Computed values

| formula | symmetry | theory | result |
|---|---|---|---|
| titanium silver nitride (Ti2AgN) | R-3m | DFT-r2SCAN | electrons per atom (filled shells, Ti 3d) 2.7; band centre from the Fermi level (filled shells, Ti 3d) -2.36 eV; electrons per atom (filled shells, Ag 4d) 9.8; band centre from the Fermi level (filled shells, Ag 4d) -4.78 eV; electrons per atom (filled shells, N 2p) 4.1; band centre from the Fermi level (filled shells, N 2p) -5.67 eV |
| Br4Cl2NpRb2 | C2/m | r2SCAN+U | electrons per atom (filled shells, Rb 4p) 6.0; band centre from the valence band top (filled shells, Rb 4p) -9.32 eV; electrons per atom (filled shells, Np 6d) 2.2; electrons per atom (filled shells, Np 5f) 3.8; band centre from the valence band top (filled shells, Np 5f) -0.82 eV; electrons per atom (filled shells, Br 4p) 5.4 |
| Sc2FeGe2 | C2/m | DFT-r2SCAN | electrons per atom (filled shells, Sc 3d) 1.9; band centre from the Fermi level (filled shells, Sc 3d) -1.91 eV; electrons per atom (filled shells, Fe 3d) 6.8; band centre from the Fermi level (filled shells, Fe 3d) -2.39 eV; electrons per atom (filled shells, Ge 4s) 1.4; band centre from the Fermi level (filled shells, Ge 4s) -9.17 eV |
| La-Pt-Cu compound La6Pt5Cu | P-1 | DFT-r2SCAN | electrons per atom (filled shells, La 5d) 2.2; band centre from the Fermi level (filled shells, La 5d) -2.68 eV; electrons per atom (filled shells, La 4f) 0.2; band centre from the Fermi level (filled shells, La 4f) -2.51 eV; electrons per atom (filled shells, Pt 5d) 8.9; band centre from the Fermi level (filled shells, Pt 5d) -3.41 eV |
| K3O7Si2Tm | P6_3/mcm | DFT-r2SCAN | electrons per atom (filled shells, O 2p) 5.2; band centre from the valence band top (filled shells, O 2p) -2.16 eV |
| Ag2AsS4Te | P1 | r2SCAN+rVV10 | electrons per atom (filled shells, Ag 4d) 9.7; band centre from the Fermi level (filled shells, Ag 4d) -3.89 eV; electrons per atom (filled shells, As 4s) 1.8; band centre from the Fermi level (filled shells, As 4s) -10.81 eV; electrons per atom (filled shells, As 4p) 2.8; electrons per atom (filled shells, Te 5s) 1.8 |
| Hf-Co-Ni compound Hf3CoNi2 | P4/mmm | DFT-r2SCAN | electrons per atom (filled shells, Hf 5d) 3.2; band centre from the Fermi level (filled shells, Hf 5d) -2.72 eV; electrons per atom (filled shells, Co 3d) 7.8; band centre from the Fermi level (filled shells, Co 3d) -2.56 eV; electrons per atom (filled shells, Ni 3d) 8.8; band centre from the Fermi level (filled shells, Ni 3d) -2.37 eV |
| Ni14PtZn | Amm2 | DFT-r2SCAN | electrons per atom (filled shells, Ni 3d) 8.8; band centre from the Fermi level (filled shells, Ni 3d) -2.23 eV; electrons per atom (filled shells, Pt 5d) 9.1; band centre from the Fermi level (filled shells, Pt 5d) -4.22 eV; electrons per atom (filled shells, Zn 3d) 10; band centre from the Fermi level (filled shells, Zn 3d) -7.52 eV |
| HK2SbSn | P2_1/m | r2SCAN+rVV10 | electrons per atom (filled shells, K 3p) 6.0; band centre from the valence band top (filled shells, K 3p) -14.97 eV; electrons per atom (filled shells, Sn 5s) 1.6; band centre from the valence band top (filled shells, Sn 5s) -7.11 eV; electrons per atom (filled shells, Sn 5p) 2.7; band centre from the valence band top (filled shells, Sn 5p) -2.74 eV |
| CK2O7PY | P2_1/m | DFT-r2SCAN | electrons per atom (filled shells, K 3p) 6.0; band centre from the valence band top (filled shells, K 3p) -11.60 eV; electrons per atom (filled shells, Y 4d) 1.1; band centre from the valence band top (filled shells, Y 4d) -3.53 eV; electrons per atom (filled shells, C 2p) 1.4; band centre from the valence band top (filled shells, C 2p) -5.40 eV |
| Mo2O8P | P2_12_12_1 | r2SCAN+U | electrons per atom (filled shells, Mo 4d) 3.4; band centre from the Fermi level (filled shells, Mo 4d) -5.66 eV; electrons per atom (filled shells, P 3p) 1.0; band centre from the Fermi level (filled shells, P 3p) -6.60 eV; electrons per atom (filled shells, O 2p) 4.8; band centre from the Fermi level (filled shells, O 2p) -4.35 eV |
| Rb2K2ZnBi2 | R-3m | r2SCAN+rVV10 | electrons per atom (filled shells, Bi 6s) 1.8; band centre from the valence band top (filled shells, Bi 6s) -9.66 eV; electrons per atom (filled shells, Bi 6p) 4.6; band centre from the valence band top (filled shells, Bi 6p) -0.73 eV |